Simulation summary

When COOH on Ir(111) in the presence of preadsorbed Cp (1.9 × 10¹⁴ cm⁻²) (surface cell area 1.61 nm²) is calculated with rev-vdW-DF2 (remark: the layer has a lower arrangement that the search missed), the net Bader charge on the adsorbate is -0.35 e, the work function change on adsorption is 0.11 eV and the highest harmonic wavenumber of the adsorbate is 3508 cm-1.

When the Zr(Hf)-La(Hf) complex in monoclinic HfO2 (spin state with total moment 2 μB for defect charge +1 and 1 μB for defect charge 0) is calculated with HSE06, the mass-weighted displacement ΔQ between the charge states (+1/0) is 2.74 amu^½ Å and the largest displacement of an atom between the charge states (+1/0) is 0.35 Å.

When ML WS2 atop polar ML CuGaP2Se6 (2×2 overlayer on a 1×1 polar layer strained to match it, going from the state polarized away from WS2 to the state polarized toward it) is calculated with rev-vdW-DF2 (remark: not checked against measurements; sensitive to the choice of valence shells), the change in energy is -1.58 meV/Å².

When the Mg(Al)-Hf(Al) complex in wurtzite AlN (charge +1, spin 1/2, about Cs symmetry, nucleus: N with 3 Al at 1.91 Å and 1 Mg at 2.18 Å, with the most spin) is calculated with r2SCAN on HSE06 geometries (remark: in a test radical the isotropic part was over 25% off the all-electron value), the isotropic ¹⁴N hyperfine coupling a is 30.4 MHz and the axial ¹⁴N hyperfine coupling b (A∥ = a + 2b) is 26.1 MHz.

We ran PBEsol on HSE06 geometries on the Bi(Y) defect in cubic Y2O3 in Ia-3, #206 (charge -1, spin 1/2, on the Y site with 6 O at a mean 2.28 Å, about C3 symmetry, nucleus: O with 3 Y at 2.19 to 2.28 Å, 2.61 Å from the atom with the most spin, mean of 3 alike) (remark: this charge is never the stable one) and found that its isotropic ¹⁷O hyperfine coupling a is -28.4 MHz, its axial ¹⁷O hyperfine coupling b (A∥ = a + 2b) is -5.08 MHz, its quadrupole coupling eQVzz/h of ¹⁷O is -1.90 MHz and its net spin on the atom (in its Voronoi cell) is 0.049 electrons.

When F⁻ attack on a ScF2(H2O)-NHSc(OH)2(H2O) cluster representing ScN with Sc–N bond rupture in aqueous medium (3 additional explicit water molecules, 1 M etchant, pathway in which the metal first binds the incoming group) is calculated with ωB97M-V/SMD//B3LYP-D4 (remark: this method missed its lab check; the metal has fewer neighbors than in many solids, so may react far more easily than its film; the metal may hold too few waters; ωB97M-V's barriers on metals are below measured ones; forms with a further bridge, which can be much lower, were left out), the Gibbs energy barrier at 25 °C (largest rise from the reactants or any minimum reached first) is 47.2 kJ/mol and the log10 of the Eyring rate per bond in s⁻¹ (25 °C, 1 mol/L of etchant) is 4.5.

When an In atom (bonded to 4 O; to 5 O without the defect; 3.63 Å from the defect) at an O vacancy (charge +2; the missing O was bonded to 2 In and 1 Zn; nearest metals Zn at 1.7 Å, In at 2.5 Å, In at 2.6 Å, In at 3.4 Å and In at 3.5 Å) in amorphous oxide with a metal composition of In:Ga:Zn = 10:1:1 is calculated with r2SCAN (remark: not checked against measurements; a learned potential made the glass; without the cell's charged background, about 0.2 eV higher per unit of positive charge; with the core hole its sign may differ), the initial-state In 1s binding-energy shift (relative to its element's mean in the defect-free film) is 0.39 eV and the initial-state In 1s binding-energy shift (relative to the same atom without the defect) is 0.21 eV.

When the reaction InMe3 → InMe2* + Me* (dissociative adsorption) on bare Pt(111) (1.07 nm² cell) is calculated with rev-vdW-DF2//r2SCAN+rVV10 (remark: not checked against measurements; its electronic state is in doubt), the reaction energy (from the separated reactants to the product) is -2.74 eV.